DFT results

Crystal  Theory  Reactant As-Si distance to the leaving group [Å]  Summed Wiberg-Mayer bond order to the departing ligand  Relaxed force constant of the bond that breaks [N/m]  Bader fragment charge of the leaving ligand before dissociation [e]  D_e (frozen fragment geometries) [kJ/mol]
the gas-phase reaction AsMe2(SiH3) → AsMe2 + SiH3  PBE0-D3(BJ)  2.357  0.99  165  0.36  272